Computed values

Task: estimate the r2SCAN+U result for murdochite-type Ni6MnO8 (space group Fm-3m).
Answer: unsigned quadrupole coupling constant (QCC) of Mn 0.605 MHz and highest NQR transition frequency for Mn 0.182 MHz

Q: What does r2SCAN meta-GGA give for Ba2GaAl4Si3 (space group P-4m2)?
A: The unsigned quadrupole coupling constant (QCC) of Ga is 29.8 MHz and the highest NQR transition frequency for Ga is 14.9 MHz.

Task: estimate the r2SCAN meta-GGA result for Dy3NiGaSe7 (space group P63).
Answer: unsigned quadrupole coupling constant (QCC) of Ga 2.79 MHz and highest NQR transition frequency for Ga 1.39 MHz

Task: estimate the r2SCAN meta-GGA result for EuZnAsF (space group P4/nmm).
Answer: unsigned quadrupole coupling constant (QCC) of Zn 3.09 MHz, highest NQR transition frequency for Zn 0.926 MHz, Vzz(As) 0.179 ×10²¹ V/m², asymmetry parameter of the electric field gradient at As 0.27, unsigned quadrupole coupling constant (QCC) of As 1.35 MHz and highest NQR transition frequency for As 0.682 MHz

Task: estimate the r2SCAN meta-GGA result for ThNiIn (space group P-62m).
Answer: unsigned quadrupole coupling constant (QCC) of In 111 MHz and highest NQR transition frequency for In 18.1 MHz

Q: What does r2SCAN meta-GGA give for Ca2NiAl3 (space group P63/mmc)?
A: The unsigned quadrupole coupling constant (QCC) of Ni is 7.66 MHz, the highest NQR transition frequency for Ni is 3.83 MHz, the Vzz(Al) is -1.38 ×10²¹ V/m², the asymmetry parameter of the electric field gradient at Al is 0.16, the unsigned quadrupole coupling constant (QCC) of Al is 4.88 MHz and the highest NQR transition frequency for Al is 1.46 MHz.

Task: estimate the r2SCAN meta-GGA result for Pd3Au3Ga2 (space group P-62m).
Answer: unsigned quadrupole coupling constant (QCC) of Ga 18.4 MHz and highest NQR transition frequency for Ga 9.21 MHz

Task: estimate the r2SCAN meta-GGA result for Ti3GaO (space group Cmcm).
Answer: unsigned quadrupole coupling constant (QCC) of O 0.821 MHz and highest NQR transition frequency for O 0.221 MHz

Q: What does r2SCAN meta-GGA give for Y2ScZn (space group Imm2)?
A: The unsigned quadrupole coupling constant (QCC) of Zn is 2.03 MHz and the highest NQR transition frequency for Zn is 0.600 MHz.

Task: estimate the r2SCAN meta-GGA result for NaLaBe2H8 (space group P-3).
Answer: unsigned quadrupole coupling constant (QCC) of La 43.9 MHz, highest NQR transition frequency for La 9.41 MHz, Vzz(Be) 0.42 ×10²¹ V/m², asymmetry parameter of the electric field gradient at Be 0.00, unsigned quadrupole coupling constant (QCC) of Be 0.542 MHz and highest NQR transition frequency for Be 0.271 MHz

Q: What does r2SCAN meta-GGA give for Ti3V3Sb2 (space group R32)?
A: The unsigned quadrupole coupling constant (QCC) of V is 1.61 MHz, the highest NQR transition frequency for V is 0.341 MHz, the Vzz(Sb) is 0.53 ×10²¹ V/m², the asymmetry parameter of the electric field gradient at Sb is 0.85, the unsigned quadrupole coupling constant (QCC) of Sb is 6.95 MHz and the highest NQR transition frequency for Sb is 1.88 MHz.

Q: What does r2SCAN meta-GGA give for Sr2PdZn3Ge4 (space group P-4m2)?
A: The unsigned quadrupole coupling constant (QCC) of Pd is 6.62 MHz and the highest NQR transition frequency for Pd is 1.99 MHz.

Task: estimate the r2SCAN+rVV10 result for RbLiScBr5 (space group C2/c).
Answer: unsigned quadrupole coupling constant (QCC) of Li 0.032 MHz, highest NQR transition frequency for Li 0.017 MHz, Vzz(Sc) 1.27 ×10²¹ V/m², asymmetry parameter of the electric field gradient at Sc 0.46, unsigned quadrupole coupling constant (QCC) of Sc 6.73 MHz and highest NQR transition frequency for Sc 1.41 MHz

Task: estimate the r2SCAN meta-GGA result for BaMn2Ga9 (space group P6/mmm).
Answer: unsigned quadrupole coupling constant (QCC) of Mn 28.0 MHz and highest NQR transition frequency for Mn 8.39 MHz

Task: estimate the r2SCAN+rVV10 result for RbKAsH (space group Cm).
Answer: unsigned quadrupole coupling constant (QCC) of K 2.01 MHz, highest NQR transition frequency for K 1.01 MHz, Vzz(As) 26.9 ×10²¹ V/m², asymmetry parameter of the electric field gradient at As 0.03, unsigned quadrupole coupling constant (QCC) of As 202 MHz and highest NQR transition frequency for As 101 MHz

Q: What does r2SCAN+rVV10 give for Ba2CaAl2Sb4 (space group C2/m)?
A: The unsigned quadrupole coupling constant (QCC) of Ca is 2.96 MHz, the highest NQR transition frequency for Ca is 0.635 MHz, the Vzz(Al) is -1.45 ×10²¹ V/m², the asymmetry parameter of the electric field gradient at Al is 0.22, the unsigned quadrupole coupling constant (QCC) of Al is 5.13 MHz and the highest NQR transition frequency for Al is 1.52 MHz.

Task: estimate the r2SCAN meta-GGA result for La2Pd4InAs3 (space group P-4m2).
Answer: unsigned quadrupole coupling constant (QCC) of In 268 MHz and highest NQR transition frequency for In 44.6 MHz

Q: What does r2SCAN meta-GGA give for NdRu4B4 (space group I41/acd)?
A: The unsigned quadrupole coupling constant (QCC) of B is 0.379 MHz and the highest NQR transition frequency for B is 0.206 MHz.

Q: What does r2SCAN meta-GGA give for EuCuIn4 (space group Cmcm)?
A: The unsigned quadrupole coupling constant (QCC) of Cu is 1.98 MHz and the highest NQR transition frequency for Cu is 1.02 MHz.

Task: estimate the r2SCAN meta-GGA result for ZrGe (space group Cmcm).
Answer: unsigned quadrupole coupling constant (QCC) of Ge 32.4 MHz and highest NQR transition frequency for Ge 5.33 MHz

Q: What does r2SCAN meta-GGA give for Tl3MnCr2S6 (space group C2/m)?
A: The unsigned quadrupole coupling constant (QCC) of Cr is 3.11 MHz and the highest NQR transition frequency for Cr is 1.56 MHz.

Q: What does r2SCAN+rVV10 give for Rb2IrBrCl5 (space group I4mm)?
A: The unsigned quadrupole coupling constant (QCC) of Br is 318 MHz and the highest NQR transition frequency for Br is 159 MHz.

Q: What does r2SCAN+rVV10 give for C15H10N2OS (space group P-1)?
A: The unsigned quadrupole coupling constant (QCC) of S is 27.8 MHz and the highest NQR transition frequency for S is 14.8 MHz.

Task: estimate the r2SCAN meta-GGA result for Zr4CoN2 (space group Cmcm).
Answer: unsigned quadrupole coupling constant (QCC) of N 0.171 MHz and highest NQR transition frequency for N 0.132 MHz

Task: estimate the r2SCAN meta-GGA result for KCo2As2 (space group I4/mmm).
Answer: unsigned quadrupole coupling constant (QCC) of Co 10.8 MHz, highest NQR transition frequency for Co 2.31 MHz, Vzz(As) -4.17 ×10²¹ V/m², asymmetry parameter of the electric field gradient at As 0.00, unsigned quadrupole coupling constant (QCC) of As 31.3 MHz and highest NQR transition frequency for As 15.7 MHz

Task: estimate the r2SCAN+U result for Co2(SO4)3 (space group R-3c).
Answer: unsigned quadrupole coupling constant (QCC) of S 2.33 MHz and highest NQR transition frequency for S 1.17 MHz

Q: What does r2SCAN+rVV10 give for LaO (space group P63/m)?
A: The unsigned quadrupole coupling constant (QCC) of O is 0.272 MHz and the highest NQR transition frequency for O is 0.081 MHz.

Q: What does r2SCAN meta-GGA give for Sr2Ir3InSn4 (space group P-4m2)?
A: The unsigned quadrupole coupling constant (QCC) of In is 76.9 MHz and the highest NQR transition frequency for In is 12.8 MHz.

Task: estimate the r2SCAN meta-GGA result for La2MgNi3Sn4 (space group P-4m2).
Answer: unsigned quadrupole coupling constant (QCC) of Mg 2.95 MHz and highest NQR transition frequency for Mg 0.884 MHz

Task: estimate the r2SCAN meta-GGA result for ZrIrCu (space group Cmcm).
Answer: unsigned quadrupole coupling constant (QCC) of Cu 24.5 MHz and highest NQR transition frequency for Cu 12.3 MHz

Task: estimate the r2SCAN meta-GGA result for Ag2Sc2HfS6 (space group P-31m).
Answer: unsigned quadrupole coupling constant (QCC) of S 5.35 MHz and highest NQR transition frequency for S 2.75 MHz

Task: estimate the r2SCAN meta-GGA result for NiPt4Cu (space group P4/mmm).
Answer: unsigned quadrupole coupling constant (QCC) of Cu 5.08 MHz and highest NQR transition frequency for Cu 2.54 MHz